{"formula": "AlCo6Tc5", "sg": "Cmmm", "xc": "DFT-r2SCAN", "maximum local magnetic moment [μ_B]": 1.87, "volume magnetization μ0M [T]": 1.21, "absolute value of the spin polarization at EF [%]": 20, "magnetic energy difference ΔE = E_other − EFM (lowest-energy other order) [meV per magnetic atom]": 19}
{"formula": "Co3Y2Si", "sg": "R-3m", "xc": "DFT-r2SCAN", "remark": "the magnetic order is undecided", "maximum local magnetic moment [μ_B]": 1.28, "volume magnetization μ0M [T]": 0.34, "absolute value of the spin polarization at EF [%]": 19, "magnetic energy difference ΔE = E_other − EFM (lowest-energy other order) [meV per magnetic atom]": 0.0}
{"formula": "Cu5Pd2Mn", "sg": "Pbam", "xc": "DFT-r2SCAN", "maximum local magnetic moment [μ_B]": 4.03, "volume magnetization μ0M [T]": 0.00, "absolute value of the spin polarization at EF [%]": 0.00, "magnetic energy difference ΔE = E_other − EFM (lowest-energy other order) [meV per magnetic atom]": -37}
{"formula": "In3Cd2Co2Zr4", "sg": "P2/m", "xc": "DFT-r2SCAN", "maximum local magnetic moment [μ_B]": 0.97, "volume magnetization μ0M [T]": 0.00, "absolute value of the spin polarization at EF [%]": 0.00, "magnetic energy difference ΔE = E_other − EFM (lowest-energy other order) [meV per magnetic atom]": -16}
{"formula": "CoTb3O6", "sg": "Cmc2_1", "xc": "DFT-r2SCAN", "remark": "4f moments left out", "maximum local magnetic moment [μ_B]": 2.70, "volume magnetization μ0M [T]": 0.35, "magnetic energy difference ΔE = E_other − EFM (lowest-energy other order) [meV per magnetic atom]": 1}
{"formula": "MgCo7Pd24", "sg": "Pm-3m", "xc": "DFT-r2SCAN", "maximum local magnetic moment [μ_B]": 2.31, "volume magnetization μ0M [T]": 0.57, "absolute value of the spin polarization at EF [%]": 66, "magnetic energy difference ΔE = E_other − EFM (lowest-energy other order) [meV per magnetic atom]": 21}
{"formula": "PdTi3", "sg": "P4/mmm", "xc": "DFT-r2SCAN", "remark": "the magnetic order is undecided", "maximum local magnetic moment [μ_B]": 1.09, "volume magnetization μ0M [T]": 0.56, "absolute value of the spin polarization at EF [%]": 9, "magnetic energy difference ΔE = E_other − EFM (lowest-energy other order) [meV per magnetic atom]": -8}
{"formula": "Zr4InSr23O32", "sg": "Cmmm", "xc": "r2SCAN0", "remark": "the magnetic order is undecided", "maximum local magnetic moment [μ_B]": 0.23, "volume magnetization μ0M [T]": 0.01}
{"formula": "SrNi3Sb2", "sg": "C2/m", "xc": "DFT-r2SCAN", "remark": "the magnetic order is undecided", "maximum local magnetic moment [μ_B]": 0.39, "volume magnetization μ0M [T]": 0.00, "absolute value of the spin polarization at EF [%]": 0.00, "magnetic energy difference ΔE = E_other − EFM (lowest-energy other order) [meV per magnetic atom]": -2}
{"formula": "WAg8Ge7Si8P24", "sg": "Cm", "xc": "r2SCANh", "remark": "the magnetic order is undecided", "maximum local magnetic moment [μ_B]": 0.24, "volume magnetization μ0M [T]": 0.00}
{"formula": "UNiSr2O6", "sg": "P2_1/c", "xc": "r2SCAN+U+rVV10", "remark": "the magnetic order is undecided", "maximum local magnetic moment [μ_B]": 1.69, "volume magnetization μ0M [T]": 0.00, "magnetic energy difference ΔE = E_other − EFM (lowest-energy other order) [meV per magnetic atom]": 0.0}
{"formula": "V8CrIn7O32", "sg": "C2/m", "xc": "DFT-r2SCAN", "remark": "the magnetic order is undecided", "maximum local magnetic moment [μ_B]": 2.38, "volume magnetization μ0M [T]": 0.05, "magnetic energy difference ΔE = E_other − EFM (lowest-energy other order) [meV per magnetic atom]": 0.0}
{"formula": "Bi16Al31MoSb16", "sg": "P1", "xc": "HSEsol", "remark": "the magnetic order is undecided", "maximum local magnetic moment [μ_B]": 2.20, "volume magnetization μ0M [T]": 0.02}
{"formula": "PtZn3Cd8Te12", "sg": "P1", "xc": "r2SCAN+rVV10", "maximum local magnetic moment [μ_B]": 0.61, "volume magnetization μ0M [T]": 0.00, "magnetic energy difference ΔE = E_other − EFM (lowest-energy other order) [meV per magnetic atom]": -46}
{"formula": "Ga2V4N", "sg": "I4_1/amd", "xc": "DFT-r2SCAN", "maximum local magnetic moment [μ_B]": 0.91, "volume magnetization μ0M [T]": 0.32, "absolute value of the spin polarization at EF [%]": 15, "magnetic energy difference ΔE = E_other − EFM (lowest-energy other order) [meV per magnetic atom]": -22}
{"formula": "Sn3In8ReMg4As16", "sg": "I-4m2", "xc": "r2SCAN+rVV10", "maximum local magnetic moment [μ_B]": 0.49, "volume magnetization μ0M [T]": 0.00, "magnetic energy difference ΔE = E_other − EFM (lowest-energy other order) [meV per magnetic atom]": -7}
{"formula": "NiCaSi2O6", "sg": "C2/c", "xc": "r2SCAN+U", "maximum local magnetic moment [μ_B]": 1.73, "volume magnetization μ0M [T]": 0.00, "magnetic energy difference ΔE = E_other − EFM (lowest-energy other order) [meV per magnetic atom]": -2}
{"formula": "PtCrSbO6", "sg": "P42nm", "xc": "DFT-HSE06", "maximum local magnetic moment [μ_B]": 2.43, "volume magnetization μ0M [T]": 0.00, "magnetic energy difference ΔE = E_other − EFM (lowest-energy other order) [meV per magnetic atom]": -2}
{"formula": "CoCuP2O7", "sg": "P1", "xc": "r2SCAN+U", "maximum local magnetic moment [μ_B]": 2.57, "volume magnetization μ0M [T]": 0.00, "magnetic energy difference ΔE = E_other − EFM (lowest-energy other order) [meV per magnetic atom]": -13}
{"formula": "CrZr5Sb2", "sg": "I4/mcm", "xc": "DFT-r2SCAN", "maximum local magnetic moment [μ_B]": 2.84, "volume magnetization μ0M [T]": 0.00, "absolute value of the spin polarization at EF [%]": 0.00, "magnetic energy difference ΔE = E_other − EFM (lowest-energy other order) [meV per magnetic atom]": -79}
{"formula": "Mn4Sr7O15", "sg": "P2_1/c", "xc": "r2SCAN+U+rVV10", "maximum local magnetic moment [μ_B]": 2.47, "volume magnetization μ0M [T]": 0.00, "magnetic energy difference ΔE = E_other − EFM (lowest-energy other order) [meV per magnetic atom]": -28}
{"formula": "Li2TcCl6", "sg": "R-3", "xc": "r2SCAN+rVV10", "maximum local magnetic moment [μ_B]": 2.07, "volume magnetization μ0M [T]": 0.00, "magnetic energy difference ΔE = E_other − EFM (lowest-energy other order) [meV per magnetic atom]": -6}
{"formula": "FeMnY2O6", "sg": "P2_1/c", "xc": "r2SCAN+U", "maximum local magnetic moment [μ_B]": 3.94, "magnetic energy difference ΔE = E_other − EFM (lowest-energy other order) [meV per magnetic atom]": -73}
{"formula": "Sr16GeV7O32", "sg": "P-1", "xc": "r2SCAN+U", "remark": "the magnetic order is undecided", "maximum local magnetic moment [μ_B]": 0.78, "volume magnetization μ0M [T]": 0.02, "magnetic energy difference ΔE = E_other − EFM (lowest-energy other order) [meV per magnetic atom]": -5}
{"formula": "V4CaO10", "sg": "Pmm2", "xc": "r2SCAN+U", "maximum local magnetic moment [μ_B]": 0.69, "volume magnetization μ0M [T]": 0.00, "magnetic energy difference ΔE = E_other − EFM (lowest-energy other order) [meV per magnetic atom]": -23}
{"formula": "Ce2TlO2", "sg": "I4/mmm", "xc": "r2SCAN+rVV10", "maximum local magnetic moment [μ_B]": 0.75, "volume magnetization μ0M [T]": 0.00, "absolute value of the spin polarization at EF [%]": 0.00, "magnetic energy difference ΔE = E_other − EFM (lowest-energy other order) [meV per magnetic atom]": -7}
{"formula": "WTi2O6", "sg": "P-31m", "xc": "r2SCAN+U+rVV10", "maximum local magnetic moment [μ_B]": 0.93, "volume magnetization μ0M [T]": 0.24, "magnetic energy difference ΔE = E_other − EFM (lowest-energy other order) [meV per magnetic atom]": 2}
{"formula": "Ru3Co", "sg": "P6_3/mmc", "xc": "DFT-r2SCAN", "maximum local magnetic moment [μ_B]": 1.34, "volume magnetization μ0M [T]": 0.00, "absolute value of the spin polarization at EF [%]": 0.00, "magnetic energy difference ΔE = E_other − EFM (lowest-energy other order) [meV per magnetic atom]": -36}
{"formula": "NbMnLaSrO6", "sg": "Pc", "xc": "DFT-r2SCAN", "maximum local magnetic moment [μ_B]": 4.13, "volume magnetization μ0M [T]": 0.00, "magnetic energy difference ΔE = E_other − EFM (lowest-energy other order) [meV per magnetic atom]": -12}
{"formula": "InNi6Te2", "sg": "I4mm", "xc": "r2SCAN+rVV10", "remark": "the magnetic order is undecided", "maximum local magnetic moment [μ_B]": 0.25, "volume magnetization μ0M [T]": 0.00, "absolute value of the spin polarization at EF [%]": 0.00, "magnetic energy difference ΔE = E_other − EFM (lowest-energy other order) [meV per magnetic atom]": 0.0}
{"formula": "GdSnSbO6", "sg": "P312", "xc": "DFT-r2SCAN", "remark": "the magnetic order is undecided", "maximum local magnetic moment [μ_B]": 6.88, "volume magnetization μ0M [T]": 0.68, "magnetic energy difference ΔE = E_other − EFM (lowest-energy other order) [meV per magnetic atom]": 0.0}
{"formula": "Mn5Sr5O13", "sg": "P4/m", "xc": "r2SCAN+U", "maximum local magnetic moment [μ_B]": 3.20, "volume magnetization μ0M [T]": 0.00, "magnetic energy difference ΔE = E_other − EFM (lowest-energy other order) [meV per magnetic atom]": -24}